Task: estimate the DFT-LDA result for Ti4VCN4 (R3m).
Answer: average DOS within approximately ±0.2 eV of the Fermi level 0.473 states/eV per atom

Task: estimate the DFT (PBE) result for ZnSiN2 (R3m) (-2.25% uniaxial strain along [11-20]).
Answer: mean atomic volume 10.7 Å³ per atom